First-principles data

Ba1 O9 Sn3 Sr2 [C2] by r²SCAN → ΔEf -2.46 eV atom⁻¹